ZrMo2O8 (space group C2/m) by r2SCAN+D3(BJ) -> a-axis length 9.776 angstrom, unit-cell edge length b 6.020 angstrom, lattice parameter c 5.439 angstrom, mass density 4.277 g cm⁻³, average distance from each atom to its closest neighbor 1.790 angstrom, Zr–neighbour distance averaged over the 6 closest atoms 2.083 angstrom; vs measured: ZrMo2O8 (monoclinic, C2/c): density = 4.771 g/cm³ (powder, X-ray density, X-ray diffraction)